Computed values

Formula	Space group	System	Theory	Remark	Result
Zn₂HfMg	#225	Li replacing Mg, 1 out of 8	r2SCAN+SOC	-	electronic DOS in a window of about ±0.4 eV centered on the Fermi energy 0.288 states/eV per atom
NiCo₂HfSi₅	#156	Ge replacing Si (site 5 of 5), 1 out of 20	HSE06 hybrid DFT	-	electronic DOS in a window of about ±0.4 eV centered on the Fermi energy 0.267 states/eV per atom
Mn₂Ge	#139	Fe replacing Mn (12-fold site), doped with 25% iron	HSE06 hybrid DFT	-	electronic DOS in a window of about ±0.4 eV centered on the Fermi energy 0.300 states/eV per atom; spin polarization near the Fermi level 0.88 %; M_tot per cell 14.82 Bohr magnetons; maximum local spin moment 4.338 Bohr magnetons
Mo₃W₂Nb₄	#164	-	HSE06 hybrid DFT	doubtful: the average over energy may be far from the value at the Fermi level itself, and can even change the other way	electronic DOS in a window of about ±0.4 eV centered on the Fermi energy 0.477 states/eV per atom
Rh₂La₅Ge	#69	neutral antisite La on the Rh sublattice, 32-atom host supercell	BEEF-vdW	-	electronic DOS in a window of about ±0.4 eV centered on the Fermi energy 1.054 states/eV per atom
RuZr	#63	-	DFT-LDA	-	electronic DOS in a window of about ±0.4 eV centered on the Fermi energy 0.612 states/eV per atom
Co₈V	#139	neutral interstitial H atom, 27-atom host supercell	r2SCAN meta-GGA	doubtful	electronic DOS in a window of about ±0.4 eV centered on the Fermi energy 0.810 states/eV per atom; spin polarization near the Fermi level -58.70 %; M_tot per cell 35.29 Bohr magnetons; maximum local spin moment 1.784 Bohr magnetons
PtCu5Ni	P1	-	DFT-LDA	-	electronic DOS in a window of about ±0.4 eV centered on the Fermi energy 0.543 states/eV per atom
Hf₃Ge₂	#127	-	optB88-vdW	-	electronic DOS in a window of about ±0.4 eV centered on the Fermi energy 0.673 states/eV per atom
RuTa₃Se₈	#8	neutral Ta interstitial, 24-atom host supercell	HSEsol	-	electronic DOS in a window of about ±0.4 eV centered on the Fermi energy 0.272 states/eV per atom
Ag₈AuPt₂	#12	-	rMS-RPBEl	-	electronic DOS in a window of about ±0.4 eV centered on the Fermi energy 0.337 states/eV per atom
In₈N₅As₃	#156	neutral In vacancy (site 7 of 8), 48-atom host supercell	v2-sregTM	doubtful	electronic DOS in a window of about ±0.4 eV centered on the Fermi energy 0.180 states/eV per atom